Within HSE06, MnTe (F-43m) (-1.5% biaxial strain in the (111) plane) is found to have a max. atomic spin moment m_s of 4.516 μB. In experiments on unstrained MnTe (NiAs type, P63/mmc), the ordered moment is 5 μB (for Mn).